WZrO5 in Pm, monoclinic ((001) in-plane biaxial strain of +1%) was studied in PBE0@PBE, where its calculated band gap equals 3.03 eV.

Within LDA, TiIr3O8 in P2/m is found to have a calculated band gap of 0.00 eV.